Computed values

Task: estimate the r2SCAN result for intermetallic PtAg5 [Cmmm].
Answer: volume 16.8 Å³/atom

Task: estimate the PET-OMAD-S (machine-learned potential) result for Cu2ZnPbSe4 (copper zinc lead selenide) [I-4].
Answer: volume 23.3 Å³/atom

Q: What does r2SCAN give for ordered Mg0.75Zn0.25O [R-3m]?
A: The volume is 9.4 Å³/atom.

Q: What does PET-OMat-S (machine-learned potential) give for K2MoF5 (potassium molybdenum fluoride) [P4/mmm] (remark: not the ground state)?
A: The volume is 20.4 Å³/atom.

Q: What does HSE06 give for ordered In0.6Ga0.4Sb [Cm]?
A: The volume is 32.5 Å³/atom.

Q: What does vdW-DF3-opt2 give for In2Al2SbAs3 [P-4m2] (+0.75% uniaxial strain along [001])?
A: The volume is 27.4 Å³/atom.

Task: estimate the PBEsol result for CuGeBi [P3m1].
Answer: volume 20.8 Å³/atom

Q: What does PBEsol give for intermetallic ZrFe5 [F-43m] (at 5 GPa)?
A: The volume is 12.3 Å³/atom.